LDA gives tetragonal perovskite barium titanium oxide a lowest zone-center optical phonon frequency (negative if imaginary) of -95.69 cm⁻¹.
PET-OMat-S (machine-learned potential) predicts that ScCrH2 in Pmmm has a lowest zone-center optical phonon frequency (negative if imaginary) of 161.1 cm⁻¹.
PBE gives Ba2BiNbO6 in P4/mmm a lowest zone-center optical phonon frequency (negative if imaginary) of -226.7 cm⁻¹.
PBEsol gives Na2SiO3 in Cmc21 (+1% biaxial strain in the (010) plane) a lowest zone-center optical phonon frequency (negative if imaginary) of 135.9 cm⁻¹, a mean clamped-ion dielectric constant of 2.451 and a polarization-averaged long-wavelength refractive index of 1.566. When unstrained Na2SiO3 (Cmc21) is measured, the refractive index is 1.52 (298 K, solid).
PET-OMat-S (machine-learned potential) predicts that InGa3Sb4 in R3m (at 2 GPa) has a lowest zone-center optical phonon frequency (negative if imaginary) of 27.63 cm⁻¹.
CHGNet 0.3.0 (machine-learned potential) predicts that greenockite (cadmium(II) sulfide) (+6.75% shear strain between [0001] and [1-100]) has a lowest zone-center optical phonon frequency (negative if imaginary) of 38.64 cm⁻¹.
PET-MAD-S 1.6 (machine-learned potential) predicts that Zr4W3N7 in No. 12 has a lowest zone-center optical phonon frequency (negative if imaginary) of -171.7 cm⁻¹.
rev-vdW-DF2 predicts that MoSTe in No. 160 (+3.6% biaxial strain in the (0001) plane, other dimensions held) has a lowest zone-center optical phonon frequency (negative if imaginary) of 155.2 cm⁻¹.
LDA predicts that InBN2 in No. 156 has a lowest zone-center optical phonon frequency (negative if imaginary) of 42.79 cm⁻¹.
PBEsol predicts that TlCl (thallous chloride) in No. 63 has a lowest zone-center optical phonon frequency (negative if imaginary) of 21.70 cm⁻¹, a mean clamped-ion dielectric constant of 5.340 and a polarization-averaged long-wavelength refractive index of 2.311. Experiment gives TlCl (Pm-3m) an electronic permittivity of 5.1 (table mostly at 300 K) and a refractive index of 2.247 (at 589 nm, 298 K).
SevenNet-0 (machine-learned potential) gives Pb2CaFeO4 in No. 47 a lowest zone-center optical phonon frequency (negative if imaginary) of -221.7 cm⁻¹.
PET-OMat-S (machine-learned potential) predicts that IrCo7Si4 in No. 25 has a lowest zone-center optical phonon frequency (negative if imaginary) of -122.6 cm⁻¹.